First-principles data

With GGA-PBEsol, we obtain for GaVO4 (gallium vanadate) (space group Cmmm) (lattice fixed to that of GaTaO4) a shear modulus (Hill average) of 77.85 GPa, a Young's modulus (Hill average) of 189.2 GPa, a Poisson's ratio (Hill average) of 0.215, a longitudinal speed of sound in a polycrystal of 6.767 km/s and a transverse speed of sound in a polycrystal of 4.076 km/s.
With PET-OMat-S (machine-learned potential), we obtain for Y2Hf3ZrRh6 (space group I4mm) a shear modulus (Hill average) of 40.42 GPa, a Young's modulus (Hill average) of 110.2 GPa, an elastic constant C11 of 198.8 GPa, an elastic constant C12 of 94.69 GPa, an elastic constant C13 of 105.0 GPa and an elastic constant C33 of 208.2 GPa.